## BeZnTe$_{2}$ (#33)
AM05 results
remark: doubtful: it includes the strain energy of another functional's geometry
ΔE$_{f}$: -0.36 eV atom⁻¹

## Mg$_{2}$Al$_{2}$ZnS$_{6}$ (#12)
r2SCAN results
ΔE$_{f}$: -1.28 eV atom⁻¹

## La$_{4}$Tl$_{2}$O (#139)
mBEEF results
ΔE$_{f}$: -1.25 eV atom⁻¹

## Na$_{2}$CdPbO$_{4}$ (#10)
BEEF-vdW results
ΔE$_{f}$: -1.32 eV atom⁻¹

## ordered Sc$_{2}$Mg$_{0.5}$Zn$_{0.5}$Ga (#123)
r2SCAN-L results
remark: doubtful: it includes the strain energy of another functional's geometry
ΔE$_{f}$: -0.44 eV atom⁻¹

## TlFeMo$_{2}$O$_{8}$ (#164)
PBE+U results
ΔE$_{f}$: -1.91 eV atom⁻¹

## TiNbPd$_{8}$ (#83)
HSE06 results
remark: doubtful: it includes the strain energy of another functional's geometry
ΔE$_{f}$: -0.52 eV atom⁻¹

## W$_{3}$Co$_{4}$Ag (#156)
PET-OMat-S (machine-learned potential) results
ΔE$_{f}$: 0.34 eV atom⁻¹

## PdRu$_{6}$ (#166)
r2SCAN+rVV10 results
ΔE$_{f}$: 0.13 eV atom⁻¹

## Ba$_{2}$CaOsO$_{6}$ (#87)
PBEsol results
remark: not the ground state
ΔE$_{f}$: -2.38 eV atom⁻¹

## Y$_{2}$H$_{2}$BrI$_{3}$ (#187), P3m1 order with 15% unlike pairs
rev-vdW-DF2 results
ΔE$_{f}$: -1.55 eV atom⁻¹

## Cr$_{6}$RuPd (#200)
PBEsol results
ΔE$_{f}$: 0.15 eV atom⁻¹

## Al$_{3}$As$_{2}$Sb (#71)
MACE-MPA-0 (machine-learned potential) results
ΔE$_{f}$: -0.12 eV atom⁻¹

## H3PO4 (Cm)
rev-vdW-DF2 results
ΔE$_{f}$: -1.55 eV atom⁻¹
experimental value: H3PO4 (P21/c): formation enthalpy -1279 kJ/mol (298.15 K)

## HfSi$_{3}$C$_{4}$ (#38), Imm2 order with 42% unlike pairs
PBEsol results
ΔE$_{f}$: -0.05 eV atom⁻¹

## Mg$_{2}$AlSi$_{2}$ (#71)
r2SCAN results
ΔE$_{f}$: 0.03 eV atom⁻¹